Calculated properties

Task: estimate the r2SCAN meta-GGA result for Rb2LiFeH6 (space group #164).
Answer: nearest neighbours (Fe–H) 1.61 Å, nearest neighbours (Li–H) 1.93 Å and nearest neighbours (Rb–H) 2.97 Å

Task: estimate the r2SCAN meta-GGA result for La2Co2Cu (space group #71).
Answer: nearest neighbours (Co–Co) 2.38 Å, nearest neighbours (Co–Cu) 2.59 Å and nearest neighbours (La–Cu) 2.95 Å

Q: What does r²SCAN+rVV10 give for BiGaO3 (space group #148)?
A: The nearest neighbours (Ga–O) is 1.97 Å and the nearest neighbours (Bi–O) is 2.09 Å.

Task: estimate the r²SCAN+rVV10 result for C8H8Br2O (space group P21).
Answer: nearest neighbours (H–O) 0.98 Å, nearest neighbours (C–H) 1.08 Å, nearest neighbours (C–O) 1.36 Å, nearest neighbours (C–C) 1.38 Å and nearest neighbours (C–Br) 1.89 Å

Task: estimate the r2SCAN meta-GGA result for Ag2Ga8Al (space group #12).
Answer: nearest neighbours (Ga–Ga) 2.63 Å, nearest neighbours (Ag–Ga) 2.64 Å and nearest neighbours (Ag–Al) 2.71 Å

Task: estimate the r2SCAN meta-GGA result for ZrNi5Zn7 (space group Imm2).
Answer: nearest neighbours (Ni–Ni) 2.41 Å, nearest neighbours (Ni–Zn) 2.41 Å and nearest neighbours (Zr–Zn) 2.71 Å

Task: estimate the r2SCAN meta-GGA result for PaCrAl (space group C2/m).
Answer: nearest neighbours (Pa–Cr) 2.22 Å and nearest neighbours (Cr–Al) 2.57 Å

Task: estimate the r2SCAN meta-GGA result for RaPdTeO6 (space group #149).
Answer: nearest neighbours (Te–O) 1.94 Å, nearest neighbours (Pd–O) 2.01 Å and nearest neighbours (Ra–O) 2.75 Å

Q: What does r2SCAN meta-GGA give for CaSn2 (space group #166)?
A: The nearest neighbours (Sn–Sn) is 2.91 Å and the nearest neighbours (Ca–Sn) is 3.30 Å.

Q: What does r2SCAN meta-GGA give for NaBiO2 (space group #13)?
A: The nearest neighbours (Bi–O) is 2.10 Å and the nearest neighbours (Na–O) is 2.38 Å.

Q: What does r²SCAN+rVV10 give for C13H10ClNO (space group P-1)?
A: The nearest neighbours (H–N) is 1.02 Å, the nearest neighbours (C–H) is 1.08 Å, the nearest neighbours (C–O) is 1.23 Å, the nearest neighbours (C–C) is 1.38 Å and the nearest neighbours (C–Cl) is 1.74 Å.

Task: estimate the r²SCAN+rVV10 result for C6H10F6N2Si (space group #13).
Answer: nearest neighbours (N–H) 1.03 Å, nearest neighbours (H–C) 1.08 Å, nearest neighbours (C–C) 1.39 Å and nearest neighbours (Si–F) 1.69 Å

Q: What does r2SCAN meta-GGA give for ScIrZnGa (space group #216)?
A: The nearest neighbours (Ir–Zn) is 2.69 Å, the nearest neighbours (Sc–Ga) is 2.69 Å and the nearest neighbours (Sc–Zn) is 2.69 Å.

Task: estimate the r2SCAN meta-GGA result for ZrCoRuAl (space group #216).
Answer: nearest neighbours (Co–Al) 2.66 Å, nearest neighbours (Ru–Al) 2.66 Å and nearest neighbours (Zr–Co) 2.66 Å

Q: What does r²SCAN+rVV10 give for Na2BaU2S7 (space group I4/mmm)?
A: The nearest neighbours (U–S) is 2.47 Å, the nearest neighbours (Na–S) is 2.70 Å and the nearest neighbours (Ba–S) is 3.53 Å.

Q: What does r²SCAN+rVV10 give for U2ZrSe6 (space group #12)?
A: The nearest neighbours (Zr–Se) is 2.68 Å and the nearest neighbours (U–Se) is 2.82 Å.

Task: estimate the r²SCAN+U result for CrVF5 (space group #15).
Answer: nearest neighbours (V–F) 1.91 Å and nearest neighbours (Cr–F) 1.95 Å

Task: estimate the r²SCAN+U result for Na3CeBr6 (space group #5).
Answer: nearest neighbours (Ce–Br) 2.92 Å and nearest neighbours (Na–Br) 2.94 Å

Task: estimate the r2SCAN meta-GGA result for RbTl2SbO4 (space group #8).
Answer: nearest neighbours (Sb–O) 1.87 Å, nearest neighbours (Tl–O) 2.48 Å and nearest neighbours (Rb–O) 2.67 Å

Task: estimate the r2SCAN meta-GGA result for Sc4Rh (space group #87).
Answer: nearest neighbours (Sc–Rh) 2.77 Å

Q: What does r²SCAN+rVV10 give for NaTl4Cl5 (space group C2/m)?
A: The nearest neighbours (Na–Cl) is 2.78 Å and the nearest neighbours (Tl–Cl) is 3.04 Å.

Task: estimate the r2SCAN meta-GGA result for Pd5SbAs (space group P4/mmm).
Answer: nearest neighbours (Pd–As) 2.51 Å and nearest neighbours (Pd–Sb) 2.86 Å

Q: What does r2SCAN meta-GGA give for Rb4Be3O5 (space group #15)?
A: The nearest neighbours (Be–O) is 1.52 Å and the nearest neighbours (Rb–O) is 2.72 Å.

Task: estimate the r²SCAN+rVV10 result for La2Y4Sb3N2 (space group #139).
Answer: nearest neighbours (Y–N) 2.37 Å, nearest neighbours (La–N) 2.43 Å and nearest neighbours (Y–Sb) 3.13 Å